First-principles data

At the r2SCAN+U level, tetragonal TiNbO4(100) in I41md, no. 109 (O termination above TiNbO2) shows an outward relaxation of surface O atoms relative to the slab center of -0.05 angstrom.
At the r2SCAN+rVV10 level, monoclinic InTe2Se(001) in P21/m, no. 11 (Te termination above Te and In) shows an outward relaxation of surface Te atoms relative to the slab center of 0.00 angstrom.
According to r²SCAN, rhombohedral Ca2Ni7(0001) in R-3m, no. 166 (a half layer of Ni termination above Ca) has an outward relaxation of surface Ni atoms relative to the slab center of -0.24 angstrom.
At the r²SCAN level, orthorhombic LaMg4Co(100) in Pmma, no. 51 (a half layer of LaMgCo termination above Mg) shows an outward relaxation of surface La atoms relative to the slab center of -0.42 angstrom, an outward relaxation of surface Mg atoms relative to the slab center of -0.35 angstrom and an outward relaxation of surface Co atoms relative to the slab center of -1.80 angstrom.
At the r²SCAN level, orthorhombic Sb3O7F(110) in Cmmm, no. 65 (a half layer of F termination above O) shows an outward relaxation of surface F atoms relative to the slab center of 0.60 angstrom.
At the r²SCAN level, tetragonal pentaniobium trisilicide(101) in I4/mcm, no. 140 (a half layer of Si termination above Nb) shows an outward relaxation of surface Si atoms relative to the slab center of -0.24 angstrom.
At the r²SCAN level, L21 Cu2ZrIn(110) (Cu2ZrIn termination above Cu2ZrIn) shows an outward relaxation of surface Cu atoms relative to the slab center of -0.02 angstrom, an outward relaxation of surface Zr atoms relative to the slab center of -0.09 angstrom and an outward relaxation of surface In atoms relative to the slab center of 0.17 angstrom.
According to r²SCAN, rhombohedral manganese(II) carbodiimide(11-20) in R-3m, no. 166 (MnCN2 termination above MnCN2) has an outward relaxation of surface N atoms relative to the slab center of -0.03 angstrom, an outward relaxation of surface Mn atoms relative to the slab center of -0.19 angstrom and an outward relaxation of surface C atoms relative to the slab center of -0.01 angstrom.
According to r2SCAN+rVV10, orthorhombic Ba4P2O(110) in Cmce, no. 64 (Ba termination above Ba and P) has an outward relaxation of surface Ba atoms relative to the slab center of -0.17 angstrom.
According to r²SCAN, NbRuSb half-Heusler(110) (NbRuSb termination above NbRuSb) has an outward relaxation of surface Nb atoms relative to the slab center of -0.15 angstrom, an outward relaxation of surface Sb atoms relative to the slab center of 0.20 angstrom and an outward relaxation of surface Ru atoms relative to the slab center of -0.16 angstrom.
According to r2SCAN+rVV10, the (010) surface of La5YP6 in C2/m (ending in La2P2 over LaYP2) has an outward relaxation of surface P atoms relative to the slab center of -0.10 angstrom and an outward relaxation of surface La atoms relative to the slab center of -0.14 angstrom.
At the r²SCAN level, trigonal SrAl2Ge2(0001) in P-3m1, no. 164 (a half layer of Sr termination above Ge) shows an outward relaxation of surface Sr atoms relative to the slab center of -0.35 angstrom.
At the r²SCAN level, the (211) surface of A15 Nb3Sn in Pm-3n (ending in Nb over NbSn) shows an outward relaxation of surface Nb atoms relative to the slab center of -0.32 angstrom.
At the r²SCAN level, monoclinic KAsOF4(100) in P21/c, no. 14 (K termination above F) shows an outward relaxation of surface K atoms relative to the slab center of -0.50 angstrom.
At the r2SCAN+rVV10 level, monoclinic Ge3F8(011) in P21/c, no. 14 (Ge termination above F) shows an outward relaxation of surface Ge atoms relative to the slab center of -0.70 angstrom.
According to r2SCAN+U, monoclinic ferric niobate(010) in C2/m, no. 12 (a half layer of FeNbO4 termination above FeNbO4) has an outward relaxation of surface Nb atoms relative to the slab center of -0.08 angstrom and an outward relaxation of surface Fe atoms relative to the slab center of -0.07 angstrom.
According to r²SCAN, tetragonal Sr3Ga2O6(101) in I4/mmm, no. 139 (GaO termination above O) has an outward relaxation of surface Ga atoms relative to the slab center of -0.16 angstrom and an outward relaxation of surface O atoms relative to the slab center of 0.09 angstrom.
At the r2SCAN+rVV10 level, monoclinic Tl2CeP2S7(001) in P21/c, no. 14 (TlS termination above P) shows an outward relaxation of surface S atoms relative to the slab center of -0.10 angstrom and an outward relaxation of surface Tl atoms relative to the slab center of -0.64 angstrom.
At the r²SCAN level, monoclinic ordered NiGe0.75Si0.25(001) in P21/m, no. 11 (Ge termination above Ni and Ni) shows an outward relaxation of surface Ge atoms relative to the slab center of -0.08 angstrom.
At the r²SCAN level, ilmenite-type zinc metatitanate(10-17) (O termination above Zn, O and Ti2O2) shows an outward relaxation of surface O atoms relative to the slab center of -0.11 angstrom.
According to r²SCAN, trigonal BaIr2O6(10-10) in P-31m, no. 162 (a half layer of Ir termination above a half layer of O, a half layer of O, a half layer of Ir and BaO2) has an outward relaxation of surface Ir atoms relative to the slab center of -0.76 angstrom.
According to r²SCAN, tetragonal aluminium nitride(100) in P42/mnm, no. 136 (AlN termination above AlN) has an outward relaxation of surface N atoms relative to the slab center of -0.15 angstrom and an outward relaxation of surface Al atoms relative to the slab center of -0.36 angstrom.
According to r²SCAN, tetragonal CaRu2Ge2(103) in I4/mmm, no. 139 (Ru termination above Ge) has an outward relaxation of surface Ru atoms relative to the slab center of -0.09 angstrom.
According to r²SCAN, the (001) surface of Cu9O2(PO4)4(OH)2 in P-1 (ending in O (out of CuO) over CuO, P (out of OP), half a plane of O, half a plane of O, O (out of OP), H, Cu, Cu (out of CuO) and O) has an outward relaxation of surface O atoms relative to the slab center of 0.15 angstrom.